First-principles data

According to r2SCAN+rVV10, InPS2Se2 [P1, #1] has an elastic constant (C24) of -3.5 GPa, an elastic constant (C25) of -1.7 GPa, an elastic constant (C26) of 1.1 GPa, an elastic constant (C34) of 0.3 GPa, an elastic constant (C35) of -3.9 GPa and an elastic constant (C36) of -0.1 GPa.